Calculated properties

Hf3Co2Zn3 (P31m, trigonal), Ni replacing Co (Ni_Co), on 1 of 6 sublattice sites by MS1 (remark: doubtful: it includes the strain energy of another functional's geometry) => substitution energy E_sub -0.20 eV
Cu2InGaTe4 (I-42m), Cd substituting for In, 1 in 4 by PET-OMAD-S+D3(BJ) (machine-learned potential) => substitution energy E_sub 0.04 eV